Relaxed structures from a DFT study of a Ga vacancy near the interface of pseudomorphic Al0.5Ga0.5N on GaN(0001)

They can include metastable forms and reference structures, such as a clean host or a free molecule. Learned potentials proposed many of the starting structures, and made any amorphous part.

A periodic cell (Al80Ga239N320, net moment 3 μB), relaxed in HSE06:
639
Lattice="12.7344 11.0283 0 -12.7344 11.0283 0 0 0 25.6158" pbc="T T T"
N 0.001 1.839 0.723
N -4.778 4.594 0.681
N -1.591 4.597 0.724
N 1.588 4.594 0.678
N 4.777 4.597 0.724
N -6.37 7.351 0.681
N -3.183 7.354 0.725
N -0.004 7.352 0.678
N 3.185 7.355 0.723
N 6.365 7.353 0.678
N -11.141 10.11 0.724
N -7.962 10.107 0.678
N -4.774 10.11 0.724
N -1.595 10.109 0.68
N 1.592 10.111 0.724
N 4.773 10.11 0.679
N 7.961 10.111 0.724
N 11.14 10.109 0.68
N -9.554 12.865 0.678
N -6.365 12.867 0.723
N -3.186 12.865 0.679
N 0.001 12.868 0.725
N 3.181 12.865 0.681
N 6.368 12.868 0.726
N 9.548 12.866 0.681
N -4.777 15.622 0.678
N -1.59 15.625 0.724
N 1.589 15.622 0.681
N 4.777 15.624 0.726
N -3.181 18.383 0.723
N -0.002 18.38 0.68
N 3.185 18.381 0.725
Ga -3.19 3.674 1.333
Ga 0.003 3.679 1.343
Ga 3.177 3.673 1.327
Ga -4.781 6.43 1.333
Ga -1.588 6.436 1.346
Ga 1.584 6.432 1.327
Ga 4.78 6.438 1.341
Ga -9.547 9.193 1.346
Ga -6.373 9.187 1.332
Ga -3.18 9.193 1.346
Ga -0.006 9.188 1.332
Ga 3.188 9.196 1.343
Ga 6.362 9.19 1.33
Ga 9.556 9.194 1.346
Ga -11.14 11.949 1.343
Ga -7.965 11.943 1.327
Ga -4.77 11.949 1.343
Ga -1.597 11.945 1.333
Ga 4.77 11.945 1.333
Ga 11.137 11.945 1.333
Ga 1.596 11.951 1.347
Ga 7.963 11.951 1.347
Ga -6.362 14.707 1.341
Ga -3.188 14.701 1.33
Ga 0.005 14.708 1.346
Ga 3.178 14.702 1.333
Ga 6.371 14.707 1.347
Ga -4.779 17.46 1.327
Ga -1.587 17.465 1.346
Ga 1.586 17.459 1.333
Ga 4.78 17.464 1.347
Ga -0.006 20.216 1.333
N -3.187 3.675 3.295
N -0.001 3.677 3.299
N 3.18 3.675 3.292
N -4.778 6.432 3.295
N -1.591 6.434 3.302
N 1.586 6.434 3.287
N 4.776 6.436 3.3
N -9.55 9.191 3.302
N -6.37 9.189 3.294
N -3.183 9.191 3.303
N -0.003 9.19 3.294
N 3.184 9.195 3.299
N 6.365 9.193 3.291
N 9.553 9.193 3.302
N -11.143 11.947 3.299
N -7.962 11.943 3.287
N -4.772 11.947 3.299
N -1.595 11.947 3.295
N 1.592 11.949 3.303
N 4.773 11.946 3.295
N 7.96 11.949 3.303
N 11.14 11.947 3.295
N -6.365 14.705 3.3
N -3.184 14.703 3.291
N 0.001 14.706 3.303
N 3.181 14.703 3.295
N 6.368 14.705 3.303
N -4.775 17.463 3.287
N -1.59 17.463 3.302
N 1.589 17.46 3.295
N 4.776 17.462 3.303
N -0.003 20.217 3.294
Ga -0.001 1.838 3.93
Ga -4.776 4.596 3.934
Ga -1.594 4.595 3.93
Ga 1.587 4.599 3.923
Ga 4.774 4.595 3.912
Ga -6.367 7.352 3.933
Ga -3.186 7.352 3.93
Ga -0.002 7.354 3.932
Ga 3.177 7.356 3.919
Ga 6.373 7.357 3.922
Ga -11.144 10.108 3.93
Ga -7.959 10.108 3.932
Ga -4.777 10.108 3.93
Ga -1.593 10.111 3.933
Ga 1.589 10.11 3.93
Ga 4.775 10.11 3.934
Ga 7.958 10.11 3.93
Ga 11.143 10.111 3.933
Ga -9.551 12.861 3.923
Ga -6.369 12.86 3.919
Ga -3.184 12.867 3.933
Ga -0.002 12.866 3.93
Ga 3.184 12.867 3.934
Ga 6.365 12.866 3.931
Ga 9.551 12.867 3.934
Ga -4.77 15.627 3.922
Ga -1.593 15.623 3.929
Ga 1.592 15.624 3.934
Ga 4.774 15.623 3.931
Ga -3.183 18.382 3.929
Ga 0.001 18.381 3.933
Ga 3.182 18.379 3.93
N 0.002 1.84 5.891
N -4.776 4.595 5.892
N -1.593 4.596 5.89
N 1.588 4.601 5.879
N 4.774 4.596 5.888
N -6.368 7.351 5.892
N -3.186 7.352 5.89
N -0.003 7.354 5.891
N 3.176 7.353 5.877
N 6.373 7.354 5.879
N -11.143 10.109 5.89
N -7.96 10.108 5.891
N -4.778 10.109 5.89
N -1.594 10.111 5.892
N 1.59 10.109 5.89
N 4.775 10.106 5.893
N 7.958 10.109 5.89
N 11.144 10.111 5.892
N -9.549 12.862 5.879
N -6.371 12.861 5.877
N -3.188 12.869 5.893
N -0.003 12.866 5.89
N 3.183 12.865 5.892
N 6.366 12.865 5.891
N 9.551 12.867 5.892
N -4.772 15.629 5.878
N -1.593 15.624 5.889
N 1.591 15.623 5.892
N 4.774 15.622 5.89
N -3.183 18.382 5.889
N 0 18.381 5.892
N 3.182 18.379 5.89
Ga -3.184 3.677 6.525
Ga 0 3.679 6.525
Ga 3.185 3.678 6.485
Ga -4.777 6.433 6.525
Ga -1.595 6.433 6.524
Ga 1.589 6.435 6.521
Ga 4.774 6.432 6.483
Ga -9.553 9.188 6.524
Ga -6.368 9.189 6.525
Ga -3.186 9.19 6.524
Ga -0.002 9.193 6.525
Ga 3.18 9.189 6.525
Ga 6.368 9.19 6.525
Ga 9.551 9.192 6.524
Ga -11.141 11.947 6.525
Ga -7.96 11.945 6.521
Ga -4.78 11.947 6.525
Ga -1.595 11.949 6.526
Ga 1.589 11.948 6.525
Ga 4.775 11.946 6.526
Ga 7.958 11.948 6.525
Ga 11.144 11.949 6.526
Ga -6.37 14.705 6.483
Ga -3.185 14.707 6.525
Ga -0.001 14.704 6.524
Ga 3.183 14.704 6.525
Ga 6.366 14.703 6.525
Ga -4.774 17.464 6.521
Ga -1.592 17.462 6.524
Ga 1.592 17.461 6.525
Ga 4.774 17.46 6.525
Ga 0 20.219 6.525
N 2.985 3.563 8.408
N 4.774 6.666 8.408
N -6.166 14.587 8.407
N -3.188 3.677 8.482
N -0.011 3.679 8.486
N -4.777 6.432 8.483
N -1.597 6.433 8.485
N 1.581 6.44 8.481
N -9.553 9.185 8.485
N -6.367 9.186 8.483
N -3.184 9.187 8.485
N -0.004 9.194 8.483
N 3.174 9.199 8.486
N 6.374 9.199 8.484
N 9.552 9.194 8.485
N -11.147 11.937 8.486
N -7.96 11.936 8.481
N -4.774 11.936 8.486
N -1.595 11.949 8.483
N 4.774 11.946 8.483
N 11.144 11.949 8.483
N 1.588 11.951 8.485
N 7.959 11.951 8.485
N -3.174 14.707 8.484
N 0.002 14.705 8.484
N 3.184 14.703 8.483
N 6.365 14.703 8.485
N -4.766 17.468 8.481
N -1.59 17.462 8.485
N 1.592 17.46 8.483
N 4.774 17.459 8.485
N -0.002 20.216 8.482
Ga 0 1.839 9.121
Ga -4.778 4.595 9.117
Ga -1.603 4.596 9.123
Ga 1.563 4.625 9.148
Ga -6.368 7.349 9.118
Ga -3.189 7.35 9.121
Ga -0.012 7.36 9.12
Ga 6.408 7.365 9.147
Ga -11.147 10.1 9.123
Ga -7.959 10.097 9.12
Ga -4.776 10.099 9.123
Ga -1.595 10.112 9.118
Ga 1.583 10.117 9.123
Ga 4.775 10.108 9.118
Ga 7.963 10.117 9.123
Ga 11.145 10.113 9.118
Ga -9.54 12.828 9.148
Ga -3.186 12.868 9.118
Ga -0.004 12.867 9.12
Ga 3.183 12.866 9.117
Ga 6.365 12.865 9.12
Ga 9.552 12.869 9.118
Ga -1.585 15.625 9.123
Ga 1.594 15.623 9.117
Ga 4.773 15.621 9.12
Ga -4.745 15.654 9.147
Ga -3.174 18.387 9.123
Ga 0.002 18.38 9.118
Ga 3.181 18.376 9.12
Ga 3.14 7.364 9.15
Ga -6.38 12.825 9.15
N -0.004 1.837 11.081
N -4.776 4.596 11.074
N -1.598 4.594 11.082
N 1.584 4.6 11.084
N -3.188 7.35 11.08
N -6.367 7.352 11.075
N -0.001 7.355 11.076
N 3.172 7.356 11.089
N 6.375 7.359 11.083
N -11.147 10.105 11.082
N -7.958 10.108 11.076
N -4.779 10.105 11.082
N -1.592 10.111 11.075
N 1.586 10.11 11.081
N 4.776 10.111 11.075
N 7.956 10.11 11.081
N 11.144 10.111 11.075
N -9.551 12.858 11.084
N -6.37 12.856 11.089
N -3.183 12.867 11.075
N -0.005 12.866 11.08
N 3.184 12.867 11.074
N 6.363 12.865 11.08
N 9.552 12.868 11.074
N -4.767 15.628 11.083
N -1.594 15.622 11.081
N 1.593 15.624 11.074
N 4.771 15.621 11.08
N -3.186 18.38 11.081
N 0.001 18.381 11.075
N 3.18 18.378 11.08
N 4.77 4.593 11.166
Ga -3.189 3.675 11.72
Ga -0.002 3.676 11.713
Ga 3.201 3.687 11.694
Ga -4.78 6.431 11.719
Ga -1.592 6.434 11.709
Ga 1.587 6.432 11.73
Ga 4.775 6.408 11.682
Ga -9.551 9.19 11.709
Ga -6.371 9.187 11.72
Ga -3.183 9.19 11.709
Ga -0.005 9.19 11.72
Ga 3.184 9.194 11.713
Ga 6.363 9.191 11.723
Ga 9.552 9.192 11.709
Ga -11.144 11.947 11.713
Ga -7.963 11.944 11.73
Ga -4.773 11.947 11.713
Ga -1.596 11.946 11.719
Ga 1.591 11.95 11.708
Ga 4.772 11.946 11.718
Ga 7.96 11.95 11.708
Ga 11.139 11.946 11.719
Ga -6.39 14.718 11.682
Ga -3.186 14.702 11.723
Ga 0.001 14.705 11.709
Ga 3.18 14.702 11.718
Ga 6.367 14.705 11.707
Ga -4.778 17.461 11.73
Ga -1.591 17.462 11.709
Ga 1.588 17.459 11.719
Ga 4.776 17.461 11.708
Ga -0.004 20.216 11.72
N -3.216 3.659 13.686
N 0.025 3.693 13.665
N 3.141 3.652 13.689
N -4.807 6.415 13.686
N 1.558 6.417 13.692
N -1.563 6.451 13.663
N 4.805 6.464 13.664
N -9.521 9.207 13.663
N -6.399 9.172 13.687
N -3.154 9.207 13.663
N -0.032 9.173 13.687
N 3.212 9.212 13.665
N 6.337 9.177 13.688
N 9.581 9.209 13.663
N -7.991 11.927 13.692
N -1.623 11.93 13.686
N 4.744 11.931 13.685
N 11.11 11.93 13.686
N -11.116 11.962 13.665
N -4.743 11.962 13.665
N 1.621 11.966 13.662
N 7.989 11.966 13.662
N -6.327 14.716 13.664
N -3.211 14.686 13.688
N 0.031 14.722 13.662
N 3.152 14.687 13.685
N 6.396 14.722 13.662
N -4.805 17.445 13.692
N 1.561 17.444 13.686
N -1.562 17.479 13.663
N 4.805 17.479 13.662
N -0.032 20.2 13.686
Ga 0.001 1.839 14.282
Al -4.778 4.594 14.267
Ga -1.591 4.597 14.282
Al 1.591 4.591 14.267
Ga 4.776 4.596 14.251
Al -6.37 7.351 14.268
Ga -3.183 7.353 14.281
Al -0.003 7.352 14.27
Ga 3.189 7.354 14.279
Al 6.361 7.352 14.267
Ga -11.142 10.11 14.282
Al -7.961 10.108 14.27
Ga -4.774 10.11 14.282
Al -1.594 10.109 14.268
Ga 1.592 10.112 14.282
Al 4.773 10.11 14.268
Ga 7.961 10.112 14.282
Al 11.14 10.109 14.268
Al -9.555 12.869 14.267
Ga -6.364 12.872 14.28
Al -3.186 12.865 14.269
Ga 0.001 12.868 14.281
Al 3.181 12.866 14.267
Ga 6.368 12.868 14.28
Al 9.548 12.866 14.268
Al -4.779 15.62 14.267
Ga -1.59 15.625 14.282
Al 1.59 15.623 14.267
Ga 4.777 15.625 14.28
Ga -3.182 18.382 14.283
Al -0.002 18.379 14.268
Ga 3.185 18.381 14.281
N 0.027 1.855 16.24
N -4.809 4.576 16.163
N -1.565 4.612 16.24
N 1.556 4.577 16.165
N 4.803 4.612 16.227
N -6.401 7.333 16.163
N -0.035 7.335 16.165
N 6.336 7.336 16.165
N -3.157 7.369 16.239
N 3.21 7.371 16.24
N -11.115 10.125 16.24
N -7.992 10.089 16.165
N -4.748 10.125 16.24
N -1.626 10.091 16.164
N 1.619 10.127 16.239
N 4.742 10.092 16.164
N 7.987 10.127 16.239
N 11.11 10.091 16.164
N -9.585 12.845 16.165
N -3.217 12.847 16.165
N 3.15 12.848 16.163
N 9.517 12.848 16.164
N -6.339 12.881 16.24
N 0.028 12.883 16.239
N 6.395 12.883 16.238
N -4.806 15.606 16.165
N -1.563 15.64 16.24
N 1.559 15.605 16.163
N 4.803 15.64 16.238
N -3.154 18.398 16.24
N -0.033 18.362 16.164
N 3.211 18.396 16.239
Ga -3.194 3.671 16.807
Al 0.004 3.68 16.802
Ga 3.177 3.673 16.799
Ga -4.786 6.428 16.807
Al -1.588 6.436 16.803
Ga 1.582 6.428 16.805
Al 4.779 6.434 16.795
Al -9.547 9.193 16.803
Ga -6.377 9.185 16.807
Al -3.179 9.193 16.803
Ga -0.01 9.185 16.807
Al 3.188 9.193 16.802
Ga 6.357 9.185 16.806
Al 9.555 9.194 16.803
Ga -7.969 11.942 16.805
Ga -1.602 11.942 16.807
Ga 4.765 11.942 16.807
Ga 11.132 11.942 16.807
Al -11.138 11.95 16.802
Al -4.772 11.95 16.802
Al 1.596 11.951 16.802
Al 7.963 11.951 16.802
Al -6.366 14.709 16.795
Ga -3.194 14.7 16.807
Al 0.004 14.708 16.803
Ga 3.174 14.699 16.807
Al 6.371 14.707 16.802
Ga -4.786 17.456 16.805
Al -1.587 17.465 16.803
Ga 1.582 17.456 16.807
Al 4.78 17.464 16.802
Ga -0.01 20.213 16.807
N 0.032 3.696 18.697
N -1.559 6.453 18.698
N 4.809 6.453 18.693
N -9.518 9.21 18.698
N -3.15 9.21 18.697
N 3.217 9.211 18.697
N 9.584 9.21 18.697
N -11.11 11.967 18.697
N -4.742 11.967 18.697
N 1.625 11.968 18.697
N 7.992 11.968 18.697
N -6.334 14.725 18.693
N 0.034 14.724 18.697
N 6.4 14.724 18.697
N -1.558 17.481 18.697
N 4.809 17.481 18.697
N -3.217 3.658 18.766
N 3.151 3.658 18.762
N -4.808 6.415 18.766
N 1.559 6.416 18.766
N -6.4 9.172 18.766
N -0.033 9.173 18.766
N 6.335 9.173 18.766
N -7.991 11.929 18.766
N -1.624 11.929 18.766
N 4.743 11.93 18.766
N 11.11 11.929 18.766
N -3.215 14.686 18.766
N 3.151 14.687 18.766
N -4.807 17.444 18.766
N 1.559 17.443 18.766
N -0.033 20.2 18.766
Ga 0.007 1.843 19.334
Al -4.782 4.592 19.334
Ga -1.585 4.6 19.334
Al 1.586 4.592 19.331
Ga 4.783 4.6 19.33
Al -6.374 7.349 19.334
Al -0.006 7.349 19.333
Al 6.36 7.349 19.331
Ga -3.176 7.357 19.335
Ga 3.192 7.357 19.332
Ga -11.135 10.114 19.334
Al -7.965 10.106 19.333
Ga -4.768 10.114 19.334
Al -1.598 10.106 19.334
Ga 1.599 10.114 19.334
Al 4.769 10.107 19.333
Ga 7.966 10.114 19.334
Al 11.136 10.106 19.334
Al -9.557 12.864 19.331
Ga -6.36 12.872 19.332
Al -3.19 12.863 19.333
Ga 0.008 12.871 19.335
Al 3.177 12.864 19.334
Ga 6.375 12.872 19.335
Al 9.544 12.863 19.334
Al -4.783 15.62 19.331
Ga -1.584 15.628 19.334
Al 1.585 15.62 19.334
Ga 4.783 15.628 19.335
Ga -3.176 18.385 19.334
Al -0.006 18.377 19.334
Ga 3.191 18.385 19.335
N -4.811 4.575 21.227
N 1.556 4.575 21.225
N -6.403 7.332 21.227
N -0.036 7.332 21.227
N 6.331 7.332 21.225
N -7.995 10.089 21.227
N -1.628 10.089 21.227
N 4.74 10.09 21.226
N 11.107 10.089 21.227
N -9.587 12.847 21.225
N -3.219 12.846 21.227
N 3.148 12.847 21.227
N 9.515 12.847 21.227
N -4.811 15.603 21.225
N 1.556 15.603 21.227
N -0.035 18.361 21.227
N 0.029 1.856 21.296
N -1.563 4.613 21.296
N 4.805 4.613 21.294
N -3.154 7.37 21.296
N 3.213 7.37 21.295
N -11.113 10.127 21.296
N -4.746 10.127 21.296
N 1.621 10.128 21.296
N 7.989 10.127 21.296
N -6.337 12.884 21.295
N 0.03 12.884 21.296
N 6.397 12.884 21.296
N -1.562 15.641 21.296
N 4.805 15.641 21.296
N -3.154 18.399 21.296
N 3.213 18.398 21.296
Ga -3.194 3.671 21.863
Al 0.005 3.68 21.863
Ga 3.173 3.671 21.861
Ga -4.786 6.428 21.864
Al -1.588 6.437 21.864
Ga 1.581 6.428 21.861
Al 4.78 6.436 21.862
Al -9.546 9.193 21.864
Ga -6.378 9.185 21.863
Al -3.179 9.194 21.865
Ga -0.011 9.185 21.863
Al 3.188 9.194 21.863
Ga 6.356 9.185 21.862
Al 9.555 9.194 21.864
Ga -7.97 11.942 21.861
Ga -1.602 11.942 21.863
Ga 4.765 11.942 21.863
Ga 11.132 11.942 21.863
Al -11.138 11.951 21.863
Al -4.771 11.951 21.863
Al 1.596 11.951 21.865
Al 7.963 11.951 21.865
Al -6.363 14.708 21.862
Ga -3.194 14.699 21.862
Al 0.005 14.708 21.865
Ga 3.173 14.699 21.864
Al 6.372 14.708 21.865
Ga -4.786 17.456 21.861
Al -1.587 17.465 21.864
Ga 1.581 17.456 21.864
Al 4.78 17.465 21.865
Ga -0.011 20.213 21.863
N -3.218 3.657 23.823
N 0.034 3.697 23.759
N 3.149 3.657 23.821
N -4.81 6.414 23.823
N 1.557 6.414 23.821
N -1.558 6.454 23.76
N 4.81 6.454 23.759
N -9.516 9.21 23.76
N -6.401 9.171 23.822
N -3.149 9.211 23.76
N -0.035 9.172 23.822
N 3.218 9.212 23.759
N 6.333 9.172 23.821
N 9.586 9.212 23.76
N -7.993 11.928 23.821
N -1.626 11.928 23.822
N 4.741 11.929 23.822
N 11.108 11.928 23.822
N -11.108 11.968 23.759
N -4.741 11.968 23.759
N 1.626 11.968 23.76
N 7.993 11.968 23.76
N -6.333 14.725 23.759
N -3.218 14.685 23.821
N 0.035 14.725 23.76
N 3.149 14.685 23.823
N 6.402 14.725 23.761
N -4.81 17.443 23.821
N 1.558 17.442 23.823
N -1.557 17.482 23.76
N 4.81 17.482 23.761
N -0.034 20.199 23.822
Ga 0.004 1.841 24.386
Al -4.78 4.593 24.397
Ga -1.587 4.599 24.387
Al 1.587 4.593 24.394
Ga 4.78 4.599 24.385
Al -6.371 7.35 24.397
Ga -3.179 7.356 24.388
Al -0.005 7.351 24.395
Ga 3.188 7.356 24.385
Al 6.363 7.351 24.394
Ga -11.138 10.112 24.387
Al -7.963 10.107 24.395
Ga -4.771 10.112 24.387
Al -1.596 10.108 24.397
Ga 1.596 10.113 24.387
Al 4.771 10.108 24.395
Ga 7.964 10.113 24.387
Al 11.139 10.108 24.397
Al -9.555 12.864 24.394
Ga -6.362 12.87 24.385
Al -3.187 12.865 24.395
Ga 0.005 12.87 24.388
Al 3.179 12.865 24.397
Ga 6.372 12.87 24.389
Al 9.547 12.865 24.397
Al -4.779 15.622 24.394
Ga -1.587 15.627 24.387
Al 1.588 15.622 24.397
Ga 4.78 15.627 24.389
Ga -3.178 18.384 24.386
Al -0.004 18.379 24.397
Ga 3.188 18.384 24.388
